Simulation summary

| compound | system | theory | remark | molecular ΔE$_{ads}$ (negative for binding) [eV] |
|---|---|---|---|---|
| bare TiN(100) | dicarbonyl(cyclopentadienyl)(ethyl)ruthenium adsorbed on a full inhibitor layer of bis(dimethylamino)dimethylsilane (bound by SiMe2(NMe2)2 → SiC4H12N* + C2H6N*; 1.1 per nm²), 1.78 nm² cell | optB88-vdW//r2SCAN+rVV10 | not checked against measurements; its electronic state is in doubt | -0.95 |